We ran r2SCAN, for the best-conducting or the mean polarisation on half-Heusler MgAuSn and found that its energy of the lowest plasmon for the best-conducting or the mean polarisation is 2.14 eV.